{"compound": "AuHf4GeN2", "space_group": "P-6m2", "method": "r²SCAN", "electron occupation of the 4p subshell per germanium atom": 2.8, "mean energy of the filled germanium 4p states measured from the Fermi level [eV]": -3.52, "electron occupation of the 2p subshell per nitrogen atom": 4.0, "mean energy of the filled nitrogen 2p states measured from the Fermi level [eV]": -5.93}
{"compound": "V2AmBiO8", "space_group": "I-4m2", "method": "r²SCAN", "electron occupation of the 6s subshell per bismuth atom": 1.8, "mean energy of the filled bismuth 6s states measured from the valence band edge [eV]": -9.11, "electron occupation of the 6p subshell per bismuth atom": 1.1, "mean energy of the filled bismuth 6p states measured from the valence band edge [eV]": -5.70, "electron occupation of the 6d subshell per americium atom": 1.1, "mean energy of the filled americium 6d states measured from the valence band edge [eV]": -4.61}
{"compound": "V5WP6O24", "space_group": "P1", "method": "r2SCAN+U", "electron occupation of the 2p subshell per oxygen atom": 5.0, "mean energy of the filled oxygen 2p states measured from the valence band edge [eV]": -5.35}
{"compound": "Cs2LiNiF6", "space_group": "C2/m", "method": "r2SCAN+U", "electron occupation of the 5p subshell per cesium atom": 6.0, "mean energy of the filled cesium 5p states measured from the valence band edge [eV]": -5.44, "electron occupation of the 3d subshell per nickel atom": 7.9, "mean energy of the filled nickel 3d states measured from the valence band edge [eV]": -3.29, "electron occupation of the 2p subshell per fluorine atom": 5.7, "mean energy of the filled fluorine 2p states measured from the valence band edge [eV]": -2.50}
{"compound": "InMg5La6", "space_group": "Cmmm", "method": "r²SCAN", "electron occupation of the 5p subshell per indium atom": 2.3, "mean energy of the filled indium 5p states measured from the Fermi level [eV]": -1.37}
{"compound": "Sr3Pd2Al2", "space_group": "Pbcm", "method": "r²SCAN", "electron occupation of the 4d subshell per palladium atom": 9.5, "mean energy of the filled palladium 4d states measured from the Fermi level [eV]": -3.10, "electron occupation of the 3p subshell per aluminum atom": 2.8, "mean energy of the filled aluminum 3p states measured from the Fermi level [eV]": -1.60}
{"compound": "CuRhFe2", "space_group": "Cmmm", "method": "r²SCAN", "electron occupation of the 3d subshell per iron atom": 6.6, "mean energy of the filled iron 3d states measured from the Fermi level [eV]": -3.17, "electron occupation of the 4d subshell per rhodium atom": 8.4, "mean energy of the filled rhodium 4d states measured from the Fermi level [eV]": -2.96, "electron occupation of the 3d subshell per copper atom": 9.7, "mean energy of the filled copper 3d states measured from the Fermi level [eV]": -3.17}
{"compound": "NbMg2AcN4", "space_group": "Pmn21", "method": "r²SCAN", "electron occupation of the 6d subshell per actinium atom": 1.6, "mean energy of the filled actinium 6d states measured from the valence band edge [eV]": -2.36, "electron occupation of the 5f subshell per actinium atom": 0.5, "mean energy of the filled actinium 5f states measured from the valence band edge [eV]": -1.92, "electron occupation of the 4d subshell per niobium atom": 3.2, "mean energy of the filled niobium 4d states measured from the valence band edge [eV]": -2.78}
{"compound": "AgY2O2", "space_group": "I4/mmm", "method": "r²SCAN", "electron occupation of the 4d subshell per silver atom": 9.8, "mean energy of the filled silver 4d states measured from the Fermi level [eV]": -4.85, "electron occupation of the 4d subshell per yttrium atom": 1.5, "mean energy of the filled yttrium 4d states measured from the Fermi level [eV]": -4.41, "electron occupation of the 2p subshell per oxygen atom": 4.9, "mean energy of the filled oxygen 2p states measured from the Fermi level [eV]": -5.21}
{"compound": "Pt2La4O", "space_group": "I4/mmm", "method": "r²SCAN", "electron occupation of the 5d subshell per lanthanum atom": 2.0, "mean energy of the filled lanthanum 5d states measured from the Fermi level [eV]": -2.19, "electron occupation of the 4f subshell per lanthanum atom": 0.2, "mean energy of the filled lanthanum 4f states measured from the Fermi level [eV]": -2.68, "electron occupation of the 5d subshell per platinum atom": 8.9, "mean energy of the filled platinum 5d states measured from the Fermi level [eV]": -3.38}
{"compound": "LiKSeCl6", "space_group": "P312", "method": "r2SCAN+rVV10", "electron occupation of the 3p subshell per potassium atom": 6.0, "mean energy of the filled potassium 3p states measured from the valence band edge [eV]": -11.28, "electron occupation of the 4p subshell per selenium atom": 2.9, "electron occupation of the 3p subshell per chlorine atom": 5.4, "mean energy of the filled chlorine 3p states measured from the valence band edge [eV]": -1.31}
{"compound": "Tc2WSe4", "space_group": "P1", "method": "r²SCAN", "electron occupation of the 5d subshell per tungsten atom": 4.9, "mean energy of the filled tungsten 5d states measured from the valence band edge [eV]": -2.90, "electron occupation of the 4d subshell per technetium atom": 5.9, "mean energy of the filled technetium 4d states measured from the valence band edge [eV]": -2.81, "electron occupation of the 4p subshell per selenium atom": 4.3, "mean energy of the filled selenium 4p states measured from the valence band edge [eV]": -3.32}
{"compound": "C12H16CdK2N12O16", "space_group": "C2/m", "method": "r2SCAN+rVV10", "electron occupation of the 3p subshell per potassium atom": 6.0, "mean energy of the filled potassium 3p states measured from the valence band edge [eV]": -10.39, "electron occupation of the 4d subshell per cadmium atom": 10, "mean energy of the filled cadmium 4d states measured from the valence band edge [eV]": -5.50, "electron occupation of the 2p subshell per carbon atom": 1.8, "mean energy of the filled carbon 2p states measured from the valence band edge [eV]": -6.32}
{"compound": "Ba2AgZrS5", "space_group": "Cmc21", "method": "r2SCAN+rVV10", "electron occupation of the 4d subshell per silver atom": 9.6, "mean energy of the filled silver 4d states measured from the Fermi level [eV]": -3.85, "electron occupation of the 5p subshell per barium atom": 6.0, "mean energy of the filled barium 5p states measured from the Fermi level [eV]": -12.09, "electron occupation of the 4d subshell per zirconium atom": 2.5, "electron occupation of the 3p subshell per sulfur atom": 5.0}
{"compound": "Ti2TaAu", "space_group": "P4/mmm", "method": "r²SCAN", "electron occupation of the 3d subshell per titanium atom": 2.9, "mean energy of the filled titanium 3d states measured from the Fermi level [eV]": -1.48, "electron occupation of the 5d subshell per tantalum atom": 4.2, "mean energy of the filled tantalum 5d states measured from the Fermi level [eV]": -1.56, "electron occupation of the 5d subshell per gold atom": 9.5, "mean energy of the filled gold 5d states measured from the Fermi level [eV]": -5.47}
{"compound": "In3Ag2Sr2", "space_group": "C2/m", "method": "r²SCAN", "electron occupation of the 4d subshell per silver atom": 9.8, "mean energy of the filled silver 4d states measured from the Fermi level [eV]": -5.22, "electron occupation of the 5s subshell per indium atom": 1.4, "mean energy of the filled indium 5s states measured from the Fermi level [eV]": -5.45, "electron occupation of the 5p subshell per indium atom": 2.6, "mean energy of the filled indium 5p states measured from the Fermi level [eV]": -2.30}